DFT results

Compound  Case  Theory  Remark  Result
amorphous InGaZnO4 of low density (5.24 g/cm³)  O atom (bonded to 1 In, 1 Ga and 1 Zn; 2.80 Å from the defect) at an O vacancy holding one H (charge -1; as H on metal; the missing O was bonded to 2 Ga and 2 Zn; nearest metals Ga at 1.8 Å, Zn at 2.5 Å, Ga at 2.9 Å, In at 3.3 Å and Zn at 3.5 Å)  HSE06 on r2SCAN geometries  such values missed their lab check; a learned potential made the glass; it may ionize in a larger cell; metals trap two of the electrons, and in HSE06 such forms are almost never as stable as charge +1; includes a lasting rearrangement of the glass  ¹⁷O quadrupole coupling constant (C_Q) -5.46 MHz
amorphous mixed oxide of indium, gallium and zinc in the atomic proportions 2:1:2  O atom (bonded to 2 In and 2 Zn at 1.99 to 2.22 Å), defect-free, quenched sample 3  r2SCAN meta-GGA  such values missed their lab check; a learned potential made the glass  ¹⁷O quadrupole coupling constant (C_Q) 3.56 MHz; quadrupolar asymmetry 0.67
amorphous mixed oxide of indium, gallium and zinc in the atomic proportions 2:2:1  O atom (bonded to 1 Ga and 3 Zn at 1.82 to 2.03 Å), defect-free, quenched sample 4  HSE06 on r2SCAN geometries  such values missed their lab check; a learned potential made the glass  ¹⁷O quadrupole coupling constant (C_Q) -3.05 MHz
amorphous mixed oxide of indium, gallium and zinc in the atomic proportions 1:1:4  O atom (bonded to 1 In and 3 Zn; 3.02 Å from the defect) at interstitial H (charge -1; as H on metal; nearest metals Zn at 1.7 Å, In at 1.9 Å, Zn at 2.5 Å, In at 2.9 Å and Zn at 3.2 Å)  r2SCAN meta-GGA  such values missed their lab check; a learned potential made the glass; usually not the lowest form at this charge  ¹⁷O quadrupole coupling constant (C_Q) -2.00 MHz; quadrupolar asymmetry 0.53
amorphous In-Ga-Zn oxide (In:Ga:Zn = 1:3:2)  O atom (bonded to 2 Ga and 1 Zn; 3.87 Å from the defect) at interstitial H (charge -1; as a hydroxyl; nearest metals Zn at 2.5 Å, In at 2.7 Å, Ga at 2.8 Å, In at 2.8 Å and In at 3.0 Å)  LAK on r2SCAN geometries  such values missed their lab check; a learned potential made the glass; metals trap two of the electrons, and in HSE06 such forms are almost never as stable as charge +1; includes a lasting rearrangement of the glass  ¹⁷O quadrupole coupling constant (C_Q) 4.97 MHz
In-Zn-O in the amorphous phase (In:Zn at. ratio 1:1)  O atom (bonded to 1 In and 3 Zn; 2.68 Å from the defect) at an O vacancy holding two H (charge 0; as two H on metals; the missing O was bonded to 3 In and 1 Zn; nearest metals Zn at 1.9 Å, In at 2.1 Å, In at 2.2 Å, In at 2.7 Å and Zn at 3.2 Å)  HSE06 on r2SCAN geometries  such values missed their lab check; a learned potential made the glass  ¹⁷O quadrupole coupling constant (C_Q) -1.67 MHz
amorphous mixed oxide of indium, gallium and zinc in the atomic proportions 10:1:1  O atom (bonded to 4 In at 2.12 to 2.40 Å), defect-free, quenched sample 4  HSE06 on r2SCAN geometries  such values missed their lab check; a learned potential made the glass  ¹⁷O quadrupole coupling constant (C_Q) 2.55 MHz
amorphous mixed oxide of indium, gallium and zinc in the atomic proportions 3:2:1  O atom (bonded to 2 In, 1 Ga and 1 Zn; 2.70 Å from the defect) at an O vacancy holding two H (charge +2; as one H on metal and a hydroxyl; the missing O was bonded to 2 In and 1 Zn; nearest metals In at 1.9 Å, Zn at 2.3 Å, In at 2.6 Å, Ga at 2.9 Å and Ga at 3.3 Å)  r2SCAN meta-GGA  such values missed their lab check; a learned potential made the glass  ¹⁷O quadrupole coupling constant (C_Q) -3.64 MHz; quadrupolar asymmetry 0.82
In-Ga-O in the amorphous phase (In:Ga at. ratio 3:1)  O atom (bonded to 3 In; 2.71 Å from the defect) at an O vacancy holding two H (charge 0; as two H on metals; the missing O was bonded to 2 In and 2 Ga; nearest metals Ga at 2.1 Å, In at 2.1 Å, Ga at 2.2 Å, In at 2.5 Å and Ga at 3.3 Å)  r2SCAN meta-GGA  such values missed their lab check; a learned potential made the glass  ¹⁷O quadrupole coupling constant (C_Q) -4.22 MHz; quadrupolar asymmetry 0.82
glassy Ga₂O₃  O atom (neighbours Ga at 1.85 Å (which has 5 O), Ga at 1.88 Å (4 O), Ga at 1.90 Å (4 O); 2.42 Å from the defect) at an O vacancy holding one H (charge -1; as H on metal; the missing O was bonded to 4 Ga; nearest metals Ga at 1.9 Å, Ga at 2.1 Å, Ga at 2.2 Å, Ga at 2.3 Å and Ga at 3.2 Å)  LAK on r2SCAN geometries  such values missed their lab check; a learned potential made the glass; metals trap two of the electrons, and in HSE06 such forms are almost never as stable as charge +1  ¹⁷O quadrupole coupling constant (C_Q) 7.04 MHz; quadrupolar asymmetry 0.15
amorphous mixed oxide of indium, gallium and zinc in the atomic proportions 2:1:1  O atom (bonded to 4 In; 2.95 Å from the defect) at interstitial H (charge +1; as a hydroxyl; nearest metals In at 2.7 Å, In at 2.7 Å, In at 2.8 Å, In at 3.2 Å and Ga at 3.4 Å)  r2SCAN meta-GGA  such values missed their lab check; a learned potential made the glass  ¹⁷O quadrupole coupling constant (C_Q) -1.71 MHz; quadrupolar asymmetry 0.73
amorphous mixed oxide of indium, gallium and zinc in the atomic proportions 3:1:2  O atom (bonded to 2 In and 2 Zn; 3.35 Å from the defect) at interstitial H (charge +1; as a hydroxyl; nearest metals Zn at 2.3 Å, Ga at 2.4 Å, Zn at 2.7 Å, In at 2.8 Å and Ga at 2.9 Å)  r2SCAN meta-GGA  such values missed their lab check; a learned potential made the glass  ¹⁷O quadrupole coupling constant (C_Q) -2.61 MHz; quadrupolar asymmetry 0.14
amorphous In-Ga-Zn oxide (In:Ga:Zn = 5:1:3)  O atom (bonded to 1 In, 1 Ga and 1 Zn; to 1 In, 1 Ga and 2 Zn without the defect; 2.89 Å from the defect) at an O vacancy (charge +2; the missing O was bonded to 2 In and 2 Zn; nearest metals Zn at 2.3 Å, In at 2.6 Å, Zn at 2.8 Å, In at 2.8 Å and Ga at 3.1 Å)  LAK on r2SCAN geometries  such values missed their lab check; a learned potential made the glass; includes a lasting rearrangement of the glass  ¹⁷O quadrupole coupling constant (C_Q) 4.23 MHz
amorphous mixed oxide of indium, gallium and zinc in the atomic proportions 2:3:1  O atom (bonded to 1 In and 2 Ga at 1.88 to 2.13 Å), defect-free, quenched sample 1  HSE06 on r2SCAN geometries  such values missed their lab check; a learned potential made the glass  ¹⁷O quadrupole coupling constant (C_Q) 5.88 MHz
amorphous mixed oxide of indium, gallium and zinc in the atomic proportions 4:2:3  O atom (bonded to 4 In; 3.00 Å from the defect) at interstitial H (charge +1; as a hydroxyl; nearest metals In at 2.7 Å, Ga at 2.7 Å, In at 2.8 Å, In at 2.8 Å and Ga at 3.2 Å)  LAK on r2SCAN geometries  such values missed their lab check; a learned potential made the glass  ¹⁷O quadrupole coupling constant (C_Q) 1.78 MHz
amorphous mixed oxide of indium, gallium and zinc in the atomic proportions 1:3:6  O atom (bonded to 1 Ga and 2 Zn; 1.92 Å from the defect) at interstitial H (charge -1; as a hydroxyl; nearest metals Zn at 2.4 Å, Zn at 2.5 Å, Ga at 2.8 Å, Ga at 2.9 Å and Zn at 2.9 Å)  HSE06 on r2SCAN geometries  such values missed their lab check; a learned potential made the glass; it may ionize in a larger cell; metals trap two of the electrons, and in HSE06 such forms are almost never as stable as charge +1  ¹⁷O quadrupole coupling constant (C_Q) 3.94 MHz
amorphous mixed oxide of indium, gallium and zinc in the atomic proportions 4:1:1  O atom (bonded to 3 In and 1 Ga; 2.97 Å from the defect) at an O vacancy holding two H (charge +2; as one H on metal and a hydroxyl; the missing O was bonded to 2 In, 1 Ga and 1 Zn; nearest metals In at 1.6 Å, Ga at 2.4 Å, In at 2.5 Å, Zn at 2.8 Å and In at 3.7 Å)  r2SCAN meta-GGA  such values missed their lab check; a learned potential made the glass  ¹⁷O quadrupole coupling constant (C_Q) 3.54 MHz; quadrupolar asymmetry 0.50
amorphous mixed oxide of indium, gallium and zinc in the atomic proportions 1:2:1  O atom (bonded to 2 In, 1 Ga and 1 Zn at 1.99 to 2.22 Å), defect-free, quenched sample 4  LAK on r2SCAN geometries  such values missed their lab check; a learned potential made the glass  ¹⁷O quadrupole coupling constant (C_Q) -1.79 MHz
amorphous In-Ga-Zn oxide (In:Ga:Zn = 1:1:2)  O atom (bonded to 3 In and 1 Zn; 3.07 Å from the defect) at an O vacancy holding one H (charge +1; as H on metal; the missing O was bonded to 1 In and 2 Zn; nearest metals Zn at 1.8 Å, Zn at 1.9 Å, In at 2.8 Å, Zn at 2.8 Å and Zn at 3.3 Å)  LAK on r2SCAN geometries  such values missed their lab check; a learned potential made the glass; the sign means little, as η is near 1  ¹⁷O quadrupole coupling constant (C_Q) -2.05 MHz
In-Ga-O in the amorphous phase (In:Ga at. ratio 1:2)  O atom (bonded to 1 In and 2 Ga; 3.32 Å from the defect) at interstitial H (charge -1; as a hydroxyl; nearest metals In at 2.6 Å, In at 2.8 Å, Ga at 2.9 Å, Ga at 3.0 Å and Ga at 3.4 Å)  LAK on r2SCAN geometries  such values missed their lab check; a learned potential made the glass; metals trap two of the electrons, and in HSE06 such forms are almost never as stable as charge +1  ¹⁷O quadrupole coupling constant (C_Q) 5.11 MHz
In-Zn-O in the amorphous phase (In:Zn at. ratio 1:3)  O atom (bonded to 4 Zn; 3.10 Å from the defect) at an O vacancy holding one H (charge +1; as H on metal; the missing O was bonded to 1 In and 3 Zn; nearest metals Zn at 1.9 Å, Zn at 1.9 Å, Zn at 2.5 Å, In at 2.7 Å and In at 3.3 Å)  LAK on r2SCAN geometries  such values missed their lab check; a learned potential made the glass; the structure isn't a minimum in HSE06  ¹⁷O quadrupole coupling constant (C_Q) 1.40 MHz